Computed values

crystal, space group, theory, result
RbSbSe2, "P-1, triclinic", DFT-r2SCAN, density 4.46 g/cm³; energy above competing phases -24 meV/atom; cohesive energy 2.91 eV/atom
AgCuZrTe3, C2/m, DFT-r2SCAN, density 6.64 g/cm³; energy above competing phases 19 meV/atom; cohesive energy 3.79 eV/atom
ScZrBi, I4/mmm, r2SCAN+rVV10, density 7.97 g/cm³; energy above competing phases 5 meV/atom; cohesive energy 4.84 eV/atom; states at Fermi level 1.03 per eV per atom
La8Ge5Se, I-4, DFT-r2SCAN, density 6.31 g/cm³; energy above competing phases 27 meV/atom; cohesive energy 4.93 eV/atom; states at Fermi level 0.72 per eV per atom
LiNi2Ru2CuSi2, "P-4m2, tetragonal", DFT-r2SCAN, density 8.14 g/cm³; energy above competing phases 44 meV/atom; cohesive energy 4.99 eV/atom; states at Fermi level 0.39 per eV per atom
Y5Pt3, P63/mcm, DFT-r2SCAN, density 8.94 g/cm³; energy above competing phases 41 meV/atom; cohesive energy 5.75 eV/atom; states at Fermi level 0.90 per eV per atom
Rh2NbAl, "Fm-3m, cubic", DFT-r2SCAN, density 9.05 g/cm³; energy above competing phases 139 meV/atom; cohesive energy 5.92 eV/atom; states at Fermi level 0.93 per eV per atom
LuMn6Sn6, P6/mmm, DFT-r2SCAN, density 8.17 g/cm³; energy above competing phases 1 meV/atom; cohesive energy 3.49 eV/atom; states at Fermi level 0.51 per eV per atom